DFT results

## BiSmO2Br2 (space group P4mm, tetragonal), (1+1) SL
HSE06+D3(BJ) results
max. atomic spin moment ms: 4.909 μB

## GdAsO4 (space group I41/amd, tetragonal)
DFT (PBEsol) results
max. atomic spin moment ms: 6.883 μB

## Ta2GdLaO8 (space group P-1, triclinic), (2+2) SL
DFT (r2SCAN) results
max. atomic spin moment ms: 6.752 μB

## NiAu2Li2 (space group Pmmn, orthorhombic), (2+2) SL
BEEF-vdW results
remark: doubtful
max. atomic spin moment ms: 0.243 μB